First-principles data

CeTiN$_{2}$ (space group C2/m, monoclinic) | r²SCAN+DMFT at 600 K with no U on the anions and no 4f levels on trivalent Ce | absorption coefficient at 5000 nm by DMFT: 24.7 per μm | daylight transmittance of a metal's 10 nm film by DMFT: 46 % | paramagnet's gap in DMFT's optics: 0.0 eV | weight of the conductivity under 0.5 eV by DMFT, as a share of the bands': 95 % | reflectance at 5000 nm by DMFT: 86 % | solar absorptance of a flat surface by DMFT: 62 %